Calculated properties

Ag2HgSnTe4 (I-42m), (001) surface / r2SCAN+rVV10 / ionisation energy 5.14 eV
Li<sub>2</sub>ReBr<sub>6</sub>(0001) surface (P-31m) / r2SCAN+rVV10 / ionisation energy 6.77 eV
Gd<sub>2</sub>MoO<sub>6</sub>(42-1) surface (C2/c) / r2SCAN+U / ionisation energy 6.33 eV
BaGa<sub>2</sub>B<sub>2</sub>O<sub>7</sub>(110) surface (Cmcm) / DFT (r2SCAN) / ionisation energy 6.58 eV
KLiTe(001) surface (P4/nmm) / DFT (r2SCAN) / ionisation energy 3.29 eV
ZnAl2Se2S2 (C2), (100) surface / r2SCAN+rVV10 / ionisation energy 6.25 eV
Cs<sub>2</sub>P<sub>3</sub>(111) surface (Fmmm) / r2SCAN+rVV10 / ionisation energy 2.57 eV
AuIn3O6 (C2/m), (001) surface / DFT (r2SCAN) / ionisation energy 7.18 eV